Calculated properties

ωB97X-D3(BJ) gives gaseous AlMeI2 (name: diiodo(methyl)aluminium) a zero-point energy of 1.030 eV and a highest harmonic frequency ω_max of 3156 cm-1.